DFT results

Task: estimate the HSE result for B on Ga's site next to In on Ga's site in wurtzite GaN in P63mc (charge +1, spin 1/2, about C1 symmetry, nucleus: Ga with 4 N at 1.93 to 1.95 Å, 1.93 Å from the atom with the most spin, the higher in isotropic coupling's size of 2 such) (remark: the isotropic part lacks core polarization).
Answer: isotropic hyperfine parameter a(⁶⁹Ga) -98.8 MHz and ⁶⁹Ga anisotropic hyperfine parameter b (A∥ = a + 2b) -0.62 MHz